Calculated properties

At the HSE06 level, V_{Pt}^{0} (7-fold site) in monoclinic Ge5Nb4Pt5 (space group C2, no. 5) (pure-element reservoirs, 28-atom supercell) shows a ΔE_f of 3.19 eV.